First-principles data

Formula; Symmetry; Method; Remark; top zone-centre optical mode [cm^-1]
CsNa2Sb; R-3m, No. 166; PET-OMat-S (machine-learned potential); without LO-TO splitting; 172